formula, space group, system, theory, E_vac − EF [eV]
V3CAs (130), "Cmcm, orthorhombic", -, r2SCAN meta-GGA, 4.29
ThPd2Si2 (102), "I4/mmm, tetragonal", -, GGA-PBEsol, 3.79
Nb6GaTe (111), "Pm-3, cubic", -, GGA-PBEsol, 3.72
WNiB2 (110), "P21/m, monoclinic", spin-restricted, r2SCAN meta-GGA, 5.32